| formula | symmetry | method | result |
|---|---|---|---|
| Rb2GaAlTe4 | Fddd | r2SCAN+rVV10 | 4p orbital population per Rb atom (occupied states) 6.0; mean energy of the filled rubidium 4p states measured from the valence band edge -11.38 eV; 4s orbital population per Ga atom (occupied states) 1.1; mean energy of the filled gallium 4s states measured from the valence band edge -6.74 eV; 4p orbital population per Ga atom (occupied states) 1.9; 3p orbital population per Al atom (occupied states) 1.9 |
| Pr2Ta2O7Cl2 | C2/m | r2SCAN | 5d orbital population per Pr atom (occupied states) 1.2; mean energy of the filled praseodymium 5d states measured from the valence band edge -2.35 eV; 5d orbital population per Ta atom (occupied states) 2.3; mean energy of the filled tantalum 5d states measured from the valence band edge -3.61 eV; 2p orbital population per O atom (occupied states) 4.9; mean energy of the filled oxygen 2p states measured from the valence band edge -2.13 eV |
| Ti3Nb2Ga2 | R-3m | r2SCAN | 4p orbital population per Ga atom (occupied states) 2.6; barycentre of the filled part of the Ga 4p band referenced to the Fermi energy -2.46 eV |
| Na4ThNp3S8 | R-3m | r2SCAN | 6d orbital population per Th atom (occupied states) 2.3; 5f orbital population per Th atom (occupied states) 0.6; barycentre of the filled part of the Th 5f band referenced to the Fermi energy -3.59 eV; 6d orbital population per Np atom (occupied states) 2.0; 5f orbital population per Np atom (occupied states) 4.2; barycentre of the filled part of the Np 5f band referenced to the Fermi energy -1.45 eV |
| Y2V4Al3N3 | C2/c | r2SCAN | 2p orbital population per N atom (occupied states) 4.1; barycentre of the filled part of the N 2p band referenced to the Fermi energy -5.25 eV |
| YBiCr2O6 | R3 | r2SCAN+U | 3d orbital population per Cr atom (occupied states) 4.1; mean energy of the filled chromium 3d states measured from the valence band edge -2.39 eV; 2p orbital population per O atom (occupied states) 5.0; mean energy of the filled oxygen 2p states measured from the valence band edge -3.43 eV |
| Hf3Zr2TaN6 | C2/m | r2SCAN | 2p orbital population per N atom (occupied states) 4.1; barycentre of the filled part of the N 2p band referenced to the Fermi energy -5.89 eV |
| Zr2RhGa2 | P4/mbm | r2SCAN | 4d orbital population per Zr atom (occupied states) 3.0; barycentre of the filled part of the Zr 4d band referenced to the Fermi energy -2.04 eV; 4d orbital population per Rh atom (occupied states) 8.3; barycentre of the filled part of the Rh 4d band referenced to the Fermi energy -2.44 eV; 4s orbital population per Ga atom (occupied states) 1.1; barycentre of the filled part of the Ga 4s band referenced to the Fermi energy -6.95 eV |